DFT results

| Compound | Symmetry | System | Theory | Result |
|---|---|---|---|---|
| Y2Pt3PdSi2 | P3m1, No. 156 | fixed Y2Pt3PdGa2 cell | r2SCAN | average nearest-neighbour interatomic distance 2.689 Å; mean Si-site bond distance (CN = 6) 2.606 Å |
| Ba2BiSbO6 | R-3 | +2% biaxial strain in the (0001) plane, other dimensions held | r2SCAN | average nearest-neighbour interatomic distance 2.215 Å |
| Ca4AsSbO | I4mm, No. 107 | (100)-plane biaxial strain: +1.6%, cell clamped out of plane | HSE06 | average nearest-neighbour interatomic distance 2.646 Å; d_min(Sb–first shell) 3.261 Å; longest Sb bond length in the first coordination shell 3.362 Å |
| Rb2AsOF5 | I4mm, No. 107 | (110)-plane biaxial strain: +1%, cell clamped out of plane | r2SCAN | average nearest-neighbour interatomic distance 2.041 Å; d_min(Rb–first shell) 3.010 Å; longest Rb bond length in the first coordination shell 3.191 Å |
| K2HfBr6 | C2/m, No. 12 | fixed Tl2HfBr6 cell | r2SCAN | average nearest-neighbour interatomic distance 2.770 Å; mean K-site bond distance (CN = 5) 3.417 Å |
| Al4As3Bi | P-43m, No. 215 | fixed Ga4As3Bi cell | r2SCAN | average nearest-neighbour interatomic distance 2.511 Å; mean Al-site bond distance (CN = 4) 2.531 Å |
| NiGaP | F-43m, No. 216 | fixed NiAlP cell | r2SCAN | average nearest-neighbour interatomic distance 2.349 Å; mean Ga-site bond distance (CN = 4) 2.349 Å |
| Ag2CdGeS4 | I-4, No. 82 | fixed Ag2ZnGeS4 cell | r2SCAN | average nearest-neighbour interatomic distance 2.309 Å; mean Cd-site bond distance (CN = 4) 2.481 Å |
| Co4Cu5 | I4/mmm, No. 139 | fixed Co4Pt5 cell | PBEsol | average nearest-neighbour interatomic distance 2.597 Å; mean Cu-site bond distance (CN = 12) 2.661 Å |
| Pt7Al | Fm-3m | on the lattice of Ir7Al | r2SCAN | average nearest-neighbour interatomic distance 2.712 Å; mean Pt-site bond distance (CN = 12) 2.712 Å |
| NbNi2Al | P4/mmm, No. 123 | fixed NbPd2Al cell | r2SCAN | average nearest-neighbour interatomic distance 2.670 Å; mean Ni-site bond distance (CN = 13) 2.819 Å |
| K2Sn2PSb | P3m1, No. 156 | fixed Rb2Sn2PSb cell | HSE06 | average nearest-neighbour interatomic distance 3.025 Å; average distance from the K site to the atoms in its nearest-neighbour shell 3.877 Å |